DFT results

Compound  Case  Theory  Remark  Result
heavily beryllium-doped 4H-SiC (P6_3mc) with 1.56% silicon-site substitution (7.6×10²⁰ cm⁻³)  periodic supercell, dopant charge state q = 0, h site next to 4 C, undoped r2SCAN cell parameters, site point group 3m, SOC not included  LAK on r²SCAN geometries  not checked against measurements  calculated host bandgap before doping 3.008 eV
InAlP2 in the P-4m2 structure with 3.12% substitution of Al by Cd (3.4×10²⁰ cm⁻³)  atomically ordered alloy, neutral dopants on a regular lattice, r2SCAN cell of the dopant-free crystal, SOC off  DFT-r2SCAN  not checked against measurements  calculated host bandgap before doping 1.919 eV
Zn2SnO4 (P4122) doped with 1.5×10^21 cm^-3 Sb on Zn sites (6.25% substitution)  charge-neutral periodic doping, site bonded to 4 oxygen atoms, cell fixed to the undoped r2SCAN lattice, dopant site symmetry 2, no spin-orbit interaction  HSE06 on r²SCAN geometries  not checked against measurements  calculated host bandgap before doping 3.226 eV
InGaZnO4 (R3m) with Te on 11.1% of the In sites (1.4×10²¹ cm⁻³)  crystal with Ga and Zn in separate layers, periodic array of neutral dopants, at the undoped r2SCAN lattice, site symmetry m, no spin-orbit coupling  LAK on r²SCAN geometries  not checked against measurements  calculated host bandgap before doping 1.981 eV
Pb-substituted GaN (P63mc, Ga-site dopant fraction 1.39%, dopant density 6.1×10²⁰ cm⁻³)  neutral dopants arranged periodically, fixed undoped r2SCAN cell, without spin-orbit interaction  DFT-r2SCAN  not checked against measurements  calculated host bandgap before doping 2.326 eV
Zn2SnO4 (P4122) with Ta on 25% of the Sn sites (3.1×10²¹ cm⁻³)  periodic array of neutral dopants, at the undoped r2SCAN lattice, no spin-orbit coupling  LAK on r²SCAN geometries  not checked against measurements  calculated host bandgap before doping 2.266 eV
diamond-structure Ge (Fd-3m) in which Se replaces 0.781% of the atoms (N_Se = 3.4×10²⁰ cm⁻³)  non-SOC calculation, ordered array of neutral impurities, host at its undoped r2SCAN lattice constants, conduction band edge defined at L  TASK on r²SCAN geometries  not checked against measurements; the band edge that is followed isn't the host's outermost in this method  calculated host bandgap before doping 0.785 eV
4H-SiC (P63mc) with O on 2.78% of the Si sites (1.3×10²¹ cm⁻³)  periodic array of neutral dopants, site beside 4 C (hexagonal), at the undoped r2SCAN lattice, site symmetry m, no spin-orbit coupling  HSE06 on r²SCAN geometries  not checked against measurements  calculated host bandgap before doping 3.137 eV
MgZnO2 (Pmc2₁) with 12.5% Zr substitution for Zn (2.6×10²¹ cm⁻³)  atomically ordered alloy, neutral dopants on a regular lattice, r2SCAN cell of the dopant-free crystal, SOC off  LAK on r²SCAN geometries  not checked against measurements  calculated host bandgap before doping 2.852 eV
B-substituted In2O3 (Ia-3, 3.12% of In atoms replaced, dopant density 9.5×10²⁰ cm⁻³)  charge-neutral periodic doping, site bonded to 6 oxygen atoms, cell fixed to the undoped r2SCAN lattice, dopant site symmetry 1, no spin-orbit interaction  LAK on r²SCAN geometries  not checked against measurements  calculated host bandgap before doping 1.913 eV
cubic BN (F-43m) with Ge/(Ge+N) = 3.12% (2.7×10²¹ cm⁻³)  without spin-orbit coupling, r2SCAN cell size and shape kept as before doping, periodically spaced neutral dopants, local point group 3m  LAK on r²SCAN geometries  not checked against measurements  calculated host bandgap before doping 5.528 eV
Ge-substituted InAlP2 (P-4m2, 12.5% of the In sublattice, dopant concentration 1.4×10²¹ cm⁻³)  atomically ordered alloy, neutral dopants on a regular lattice, r2SCAN cell of the dopant-free crystal, SOC off  HSE06 on r²SCAN geometries  not checked against measurements  calculated host bandgap before doping 2.265 eV; calculated doping-induced band gap change between the host-like band edges -0.037 eV
Zn2SnO4 (P4122) doped with 1.5×10^21 cm^-3 Ce on Zn sites (6.25% substitution)  charge-neutral periodic doping, site bonded to 4 oxygen atoms, cell fixed to the undoped r2SCAN lattice, dopant site symmetry 2, no spin-orbit interaction  HSE06 on r²SCAN geometries  not checked against measurements  calculated host bandgap before doping 3.226 eV
Br-doped wurtzite CdSe (P6₃mc) with Br on 2.78% of the Se sites (4.9×10²⁰ cm⁻³)  periodic impurity array (q = 0), undoped r2SCAN+rVV10 latt. params., w/o SOC  DFT-r2SCAN  not checked against measurements  calculated host bandgap before doping 1.120 eV
bulk SiGe (F-43m) in which 1.56% of the silicon sites are occupied by selenium (impurity density 3.7×10²⁰ cm⁻³)  ordered alloy, neutral dopants in a periodic supercell, undoped r2SCAN lattice parameters, -43m site symmetry, without SOC  HSE06 on r²SCAN geometries  not checked against measurements  calculated host bandgap before doping 1.092 eV
bulk AlP (F-43m) in which 3.12% of the phosphorus sites are occupied by oxygen (impurity density 7.6×10²⁰ cm⁻³)  without spin-orbit coupling, r2SCAN cell size and shape kept as before doping, periodically spaced neutral dopants, local point group 3m  DFT-r2SCAN  not checked against measurements  calculated host bandgap before doping 1.933 eV
2H-MoS2 (P63/mmc) with C on 2.08% of the S sites (7.7×10²⁰ cm⁻³)  bulk layered crystal, periodic array of neutral dopants, at the undoped r2SCAN+rVV10 lattice, no spin-orbit coupling  HSE06 on r²SCAN+rVV10 geometries  not checked against measurements  calculated host bandgap before doping 1.489 eV
hexagonal 2H-MoS2 (P63/mmc) with Mo sites 4.17% occupied by Sn (7.7×10²⁰ dopants/cm³)  3D bulk layered phase, charge-neutral ordered dopants, undoped r2SCAN+rVV10 cell, mm2 dopant site, no spin-orbit  HSE06 on r²SCAN+rVV10 geometries  not checked against measurements  calculated host bandgap before doping 1.489 eV
2H-WSe2 (P63/mmc) with Tc on 4.17% of the W sites (6.7×10²⁰ cm⁻³)  bulk layered crystal, periodic array of neutral dopants, at the undoped r2SCAN+rVV10 lattice, site symmetry mm2, no spin-orbit coupling  TASK on r²SCAN+rVV10 geometries  not checked against measurements  calculated host bandgap before doping 1.395 eV
R3m InGaZnO4 with 11.1% of the Zn atoms replaced by Ge (1.4×10²¹ cm⁻³)  layered Ga/Zn ordering, periodically repeated neutral impurities of C_s symmetry, r2SCAN lattice of the pure host crystal, spin-orbit coupling not included  DFT-r2SCAN  not checked against measurements  calculated host bandgap before doping 1.749 eV
bulk BAs (F-43m) in which 1.56% of the arsenic sites are occupied by tellurium (impurity density 5.7×10²⁰ cm⁻³)  neutral dopants arranged periodically, fixed undoped r2SCAN cell, without spin-orbit interaction  TASK on r²SCAN geometries  not checked against measurements  calculated host bandgap before doping 1.574 eV
heavily beryllium-doped AlAs (F-43m, 1.4×10²¹ dopant atoms/cm³ on 6.25% of the aluminum sites)  neutral dopants arranged periodically, fixed undoped r2SCAN cell, without spin-orbit interaction  TASK on r²SCAN geometries  not checked against measurements  calculated host bandgap before doping 2.451 eV